gas-phase dissociative electron attachment e⁻ + ZrEt → Zr⁻ + C2H5 | r2SCAN-D4//ωB97X-D3(BJ) (remark: not checked against measurements; a ground state's spin is unsure; an atom's spin-orbit lowering may be too small) | thermochemical threshold at 0 K: 1.72 eV
gas-phase electron-impact dissociative ionization HI + e⁻ → I⁺ + H + 2e⁻ | CCSD(T)//ωB97X-D3(BJ) (remark: not checked against measurements) | thermochemical threshold at 0 K: 13.22 eV
Cl-atom loss on electron ionization of gaseous InCl₃(NH₃) (products: InCl₂(NH₃)⁺ + Cl + 2 e⁻) | PBE0-D3(BJ)//ωB97X-D3(BJ) (remark: not checked against measurements) | thermochemical threshold at 0 K: 10.93 eV
the gas-phase ion-pair formation e⁻ + IrF(NH2) → IrF⁺ + NH2⁻ + e⁻ | CCSD(T)//ωB97X-D3(BJ) (remark: not checked against measurements; a ground state's spin is unsure) | thermochemical threshold at 0 K: 12.49 eV